uncovered (0001) face of ruthenium, Si atom (in C5H16NSi2; bonded to N and 3 C) of reacted SiMe3(NHSiMe3) (split into C5H16NSi2 (on Ru) and CH3 (on Ru)), surface coverage 0.99 nm⁻² | r2SCAN ΔSCF on r2SCAN+rVV10 geometries (remark: its lab check passed, but had no case like this; other products may be lower) | Si 2p3/2 core-level binding energy (CLBE, Fermi-level reference, aligned to one measured peak) 100.86 eV
amorphous Si3N4 surface with 4.3 NH2 and 4.3 NH groups per nm², surface Si atom (bonded to 4 N, and to F of the adsorbate; 1.7 Å below the adsorbate-free surface's top heavy atom) beside intact adsorbed WF6, surface coverage 0.86 nm⁻² | PBEsol ΔSCF on r2SCAN+rVV10 geometries (remark: its lab check passed, but had no case like this; one small patch, and a learned potential made the glass; the surface is metastable, as it has a lower form; partly dissociated, with a bond stretched by over 18%) | Si 2p3/2 binding energy (referenced to the vacuum level of the adsorbate-free surface, calibrated to one measured line) 105.62 eV | Si 2p3/2 relative binding energy (substrate line set to zero) 0.51 eV
Si(100)-p(2×2) (clean, buckled dimers), surface Si atom (bonded to 3 Si, and to Hf of the adsorbate; 0.2 Å below the adsorbate-free surface's top heavy atom) beside intact adsorbed HfCp(NMe2)3, surface coverage 0.85 nm⁻² | r2SCAN ΔSCF on r2SCAN+rVV10 geometries (remark: its lab check passed, but had no case like this; partly dissociated, with a bond stretched by over 18%) | Si 2p3/2 binding energy (referenced to the vacuum level of the adsorbate-free surface, calibrated to one measured line) 103.56 eV | Si 2p3/2 relative binding energy (substrate line set to zero) -0.69 eV | Si 2p3/2 BE shift from the substrate line (initial-state part only) -0.64 eV | ΔBE_final(Si 2p3/2) vs. substrate peak -0.05 eV
bare Si0.5Ge0.5(100), with buckled dimers (p(2×2)), surface Si atom (bonded to 3 Ge, and to Cl of the adsorbate; 0.5 Å below the adsorbate-free surface's top heavy atom) beside reacted HCl (split into Cl (on Si) and H (on Ge)), coverage 0.82 per nm² | PBEsol ΔSCF on r2SCAN+rVV10 geometries (remark: one random arrangement of the alloy; other products may be lower) | Si 2p3/2 binding energy (referenced to the vacuum level of the adsorbate-free surface, calibrated to one measured line) 105.01 eV | Si 2p3/2 relative binding energy (substrate line set to zero) 0.72 eV
bare C54-TiSi2(001), surface Si atom (bonded to 3 Si and 4 Ti, and to C of the adsorbate; 0.1 Å above the adsorbate-free surface's top heavy atom; one of 2 alike) beside intact adsorbed thiophene, coverage 0.64 per nm² | RPBE ΔSCF on r2SCAN+rVV10 geometries (remark: its lab check passed, but had no case like this; the thin slab distorts; the surface is metastable, as it has a lower form) | Si 2p3/2 core-level binding energy (CLBE, Fermi-level reference, aligned to one measured peak) 99.36 eV | Si 2p3/2 relative binding energy (substrate line set to zero) 0.29 eV
OH-terminated amorphous InGaZnO4 (6.9 OH nm⁻²), Si atom (in Cl3Si; bonded to 3 Cl, and to O of the surface) of reacted SiCl4 (split into Cl3Si (on O) and Cl (on Ga)), surface coverage 0.86 nm⁻² | r2SCAN ΔSCF on r2SCAN+rVV10 geometries (remark: its lab check passed, but had no case like this; one small patch, and a learned potential made the glass; the surface is metastable, as it has a lower form; other products may be lower) | Si 2p3/2 binding energy (referenced to the vacuum level of the adsorbate-free surface, calibrated to one measured line) 108.35 eV
α-cristobalite SiO2(101) with 4.9 single silanols per nm², surface Si atom (bonded to 4 O; 1.4 Å below the surface's top heavy atom; one of 4 alike) | PBEsol ΔSCF on r2SCAN+rVV10 geometries (remark: its lab check passed, but had no case like this) | Si 2p3/2 CEBE (vs. vacuum, calibrated to one measured line) 108.51 eV | Si 2p3/2 relative binding energy (substrate line set to zero) 0.11 eV
uncovered (111) face of rhodium, Si atom (in SiH; bonded to H, and to 3 Rh of the surface) of reacted SiH4 (split into SiH (on Rh) and 3 × H (on Rh)), surface coverage 1.01 nm⁻² | r2SCAN ΔSCF on r2SCAN+rVV10 geometries (remark: its lab check passed, but had no case like this; other products may be lower) | Si 2p3/2 core-level binding energy (CLBE, Fermi-level reference, aligned to one measured peak) 99.09 eV
gaseous tris(trimethylsilyl)antimony (Sb(SiMe3)3), Si atom (bonded to 3 C and Sb; one of 3 alike), free molecule | RPBE ΔSCF on r2SCAN+rVV10 geometries (remark: its lab check passed, but lacked some of these elements) | Si 2p3/2 CEBE (vs. vacuum, calibrated to one measured line) 105.26 eV | Si 2p3/2 core-level shift with respect to Si bound to 4 H atoms in gaseous SiH4 -1.84 eV
CoSi2(111) without adsorbates, its outer trilayer consisting of one Co plane between two Si planes, surface Si atom (bonded to 3 Co and 3 Si, and to O of the adsorbate; level with the adsorbate-free surface's top heavy atom) beside reacted H2O2 (split into OH (on Si) and OH (on Co and Si)), surface coverage 0.91 nm⁻² | RPBE ΔSCF on r2SCAN+rVV10 geometries (remark: its lab check passed, but had no case like this; other products may be lower) | Si 2p3/2 core-level binding energy (CLBE, Fermi-level reference, aligned to one measured peak) 99.65 eV | Si 2p3/2 relative binding energy (substrate line set to zero) 0.16 eV
O-covered Mo(110) (0.50 ML, threefold sites, 2×1), Si atom (in SiH2; bonded to 2 H, and to 2 O of the surface) of reacted SiH2I2 (split into SiH2 (on O) and 2 × I (on Mo)), surface coverage 0.89 nm⁻² | RPBE ΔSCF on r2SCAN+rVV10 geometries (remark: its lab check passed, but had no case like this; other products may be lower) | Si 2p3/2 core-level binding energy (CLBE, Fermi-level reference, aligned to one measured peak) 101.79 eV
clean NiSi(010) slab (Miller indices referred to the Pnma cell with b shortest), surface Si atom (bonded to 4 Ni and Si, and to B of the adsorbate; 0.2 Å above the adsorbate-free surface's top heavy atom) beside intact adsorbed BCl3, surface coverage 0.89 nm⁻² | RPBE ΔSCF on r2SCAN+rVV10 geometries (remark: its lab check passed, but had no case like this; the thin slab distorts; the surface is metastable, as it has a lower form; at best metastable, as a reacted form is lower) | Si 2p3/2 core-level binding energy (CLBE, Fermi-level reference, aligned to one measured peak) 99.12 eV | Si 2p3/2 relative binding energy (substrate line set to zero) -0.56 eV